Computed values

- Hg$_{3}$MoSe$_{2}$F$_{6}$ (space group #2): r2SCAN+U formation energy -1.73 eV/atom
- SrCu$_{2}$S$_{2}$ (space group #62): DFT (r2SCAN) bulk over shear modulus 2.17, longitudinal sound speed 4.99 km/s, transverse sound speed 2.67 km/s, mean sound speed 2.98 km/s, Debye temperature 338 K, minimum lattice thermal conductivity 0.84 W/(m K)
- Hf$_{2}$Ir$_{6}$B (space group #225): DFT (r2SCAN) (remark: metallic, and in good metals electrons carry most of the heat) bulk over shear modulus 1.86, longitudinal sound speed 5.15 km/s, transverse sound speed 2.89 km/s, mean sound speed 3.21 km/s, Debye temperature 392 K, minimum lattice thermal conductivity 1.0 W/(m K)
- Ca$_{3}$TaAs$_{3}$O (space group #62): DFT (r2SCAN) nearest neighbours (Ta–O) 1.88 Å, nearest neighbours (Ca–O) 2.38 Å, nearest neighbours (Ta–As) 2.42 Å